First-principles data

## LaRhPdSn [P-3m1]
r2SCAN meta-GGA results
plasma frequency: 4.50 eV
rms Fermi velocity: 5.06 ×10⁵ m/s
resistivity times mean free path: 13.9 ×10⁻¹⁶ Ω m²
lowest plasma frequency: 3.06 eV
highest plasma frequency: 5.06 eV
resistivity times mean free path along best axis: 11.3 ×10⁻¹⁶ Ω m²

## HfPtGa [P6̄2c, no. 190]
r2SCAN meta-GGA results
plasma frequency: 1.82 eV
rms Fermi velocity: 2.49 ×10⁵ m/s
resistivity times mean free path: 40.5 ×10⁻¹⁶ Ω m²
lowest plasma frequency: 1.07 eV
highest plasma frequency: 2.77 eV
resistivity times mean free path along best axis: 19.6 ×10⁻¹⁶ Ω m²